Simulation summary

Q: What does r2SCAN give for near-interfacial V_O defect containing 2 added F atoms, a-SiO2 on a-InGaZnO4 (0.3 Å into the amorphous SiO2 from interface 1) (remark: one site in one model; a nearby site is lower; a lower state of another sort isn't counted; not checked against measurements)?
A: The binding energy against dissociation into 2 free F atoms (positive = bound), at E_F = E_V of amorphous InGaZnO4 is 6.78 eV, the E_b relative to 2 free F atoms (positive if bound), E_F at midgap of a-InGaZnO4 is 8.23 eV and the total energy gain from adding 2 free F atoms, with the Fermi level at the bottom of the conduction band of amorphous InGaZnO4 is 9.74 eV.

Q: What does HISS give for near-interfacial V_O defect containing 2 added F atoms, a-Al2O3 on a-InGaZn4O7 (0.7 Å into the amorphous Al2O3 from interface 1) (remark: one site in one model; includes a wider rearrangement of the stack; a lower structure may be missing; not checked against measurements)?
A: The binding energy against dissociation into 2 free F atoms (positive = bound), at E_F = E_V of amorphous InGaZn4O7 is 3.12 eV, the E_b relative to 2 free F atoms (positive if bound), E_F at midgap of a-InGaZn4O7 is 6.51 eV and the total energy gain from adding 2 free F atoms, with the Fermi level at the bottom of the conduction band of amorphous InGaZn4O7 is 9.91 eV.